First-principles data

When a neutral P vacancy (site 5 of 5) in In2Al4P5As (space group P3m1) (48-atom cell) is calculated with DFT-HSE06 (remark: doubtful), the calculated widest gap near the Fermi level is 0.639 eV, the net spin moment of the cell is 0.500 μB and the largest spin moment on one atom is 0.065 μB.